DFT results

formula & space group & functional & E_ads(F) from r2SCAN [eV] \\
\hline
orthorhombic GdNiAl2(010) slab & Cmcm, #63 & DFT-r2SCAN & -2.949 \\